Q: What does binary-encounter-Bethe (BEB) theory on Hartree-Fock orbitals with an ωB97M-V threshold give for gaseous CoCp(CO)(CNMe) (name: carbonyl(cyclopentadienyl)(methyl isocyanide)cobalt) (remark: not checked against measurements; its ionization threshold is unsure)?
A: The peak electron-impact total ionization cross section (TICS) is 22.3 Å² and the electron energy E_max at peak ionization cross section is 86 eV.

Q: What does binary-encounter-Bethe (BEB) theory on Hartree-Fock orbitals with an ωB97M-V threshold give for gaseous Se(NHMe)(NEtMe) (name: (ethylmethylamido)(methylamido)selenium) (remark: this method missed its lab check)?
A: The peak electron-impact total ionization cross section (TICS) is 19.5 Å².

Q: What does binary-encounter-Bethe (BEB) theory on G0W0 levels//ωB97X-D3(BJ) give for gaseous ZrCl(OMe) (name: chloro(methoxo)zirconium) (remark: not checked against measurements; a ground state's spin is unsure)?
A: The peak electron-impact total ionization cross section (TICS) is 14.1 Å² and the electron energy E_max at peak ionization cross section is 69 eV.

Q: What does binary-encounter-Bethe (BEB) theory on Hartree-Fock orbitals with an ωB97M-V threshold give for gaseous AsH(tBu) (name: (tert-butyl)hydridoarsenic) (remark: this method missed its lab check)?
A: The peak electron-impact total ionization cross section (TICS) is 15.0 Å².

Task: estimate the binary-encounter-Bethe (BEB) theory on G0W0 levels//ωB97X-D3(BJ) result for gaseous CHF2Br (name: bromodifluoromethane) (remark: this method missed its lab check).
Answer: peak electron-impact total ionization cross section (TICS) 8.11 Å²

Q: What does binary-encounter-Bethe (BEB) theory on G0W0 levels//ωB97X-D3(BJ) give for gaseous InCl2(NH3) (name: amminedichloroindium) (remark: this method missed its lab check)?
A: The peak electron-impact total ionization cross section (TICS) is 14.9 Å².

Task: estimate the binary-encounter-Bethe (BEB) theory on G0W0 levels//ωB97X-D3(BJ) result for gaseous ScCl2(OMe) (name: dichloro(methoxo)scandium) (remark: not checked against measurements).
Answer: peak electron-impact total ionization cross section (TICS) 15.2 Å² and electron energy E_max at peak ionization cross section 74 eV

Task: estimate the binary-encounter-Bethe (BEB) theory on G0W0 levels//ωB97X-D3(BJ) result for gaseous Mo(C2H4)(CO)5 (name: pentacarbonyl(ethylene)molybdenum) (remark: not checked against measurements).
Answer: peak electron-impact total ionization cross section (TICS) 26.8 Å² and electron energy E_max at peak ionization cross section 82 eV